HSE06 gives SnPt<sub>6</sub>Zr (P4/mmm) a calculated E<sub>g</sub> of 0.00 eV.

HSE06 predicts that C<sub>9</sub>H<sub>13</sub>NO<sub>6</sub>S (P2<sub>1</sub>) has a calculated E<sub>g</sub> of 5.34 eV.

HSE06 predicts that PaScNa<sub>2</sub>Te<sub>4</sub> (P2/m) has a calculated E<sub>g</sub> of 0.00 eV.

r²SCAN predicts that InHgNa (P-6m2) has a calculated E<sub>g</sub> of 0.00 eV.

HSE06 predicts that TlKF<sub>3</sub> (P-1) has a calculated E<sub>g</sub> of 3.80 eV.

r²SCAN predicts that C15 LuRh2 (Fd-3m) has a calculated E<sub>g</sub> of 0.00 eV. Experiment gives it a band gap of 0 eV (Laves, a metal, no gap).

r²SCAN gives Ge (Pbcm) a calculated E<sub>g</sub> of 0.55 eV.

HSE06 gives hexagonal lithium zinc antimonide (P6<sub>3</sub>mc) a calculated E<sub>g</sub> of 1.03 eV.